Calculated properties

| compound | case | method | remark | ICOHP(H-O), mean for added H bonded to 1 O [eV] | average covalent bond order ICOBI between H and O for newly added H bonded to 1 O |
|---|---|---|---|---|---|
| α-quartz SiO2(10-10) with 7.6 vicinal silanols per nm², after adsorbing 0.8 HF per nm² | 1.31 nm^2 surface supercell | r2SCAN+rVV10 | from a provisional projection | -9.26 | 0.82 |
| hexagonal La₂O₃(0001) + 1.7 HBr/nm² (adsorbed on the bare surface) | 1.20 nm^2 surface supercell | r2SCAN+rVV10 | from a provisional projection | -9.38 | 0.81 |